We ran DD-RSH-CAM on Ag<sub>i</sub> in 2H-MoSe<sub>2</sub> (remark: this charge state isn't settled) and found that its r<sub>min</sub>(Ag–Se), charge state q = -1 is 2.63 Å.